[r2SCAN molecular dynamics] amorphous HfO2 with 6.7 OH per nm², then modified (added HCl: 6.7 per nm²), recoil ejection of H3O from the surface, 0 K, 1.19 nm² cell, kick of H3O as one unit along the outward surface normal, not covalently bound, O 0.41 Å beneath the topmost atom (remark: not checked against measurements; a learned potential made the glass): estimated outward kinetic energy of the ejected H2O after a recoil of 3.741 eV = 0.11 eV, estimated outward kinetic energy of the ejected H3O after a recoil of 7.895 eV = 0.26 eV, estimated outward kinetic energy of the ejected H3O after a recoil of 9.681 eV = 2.31 eV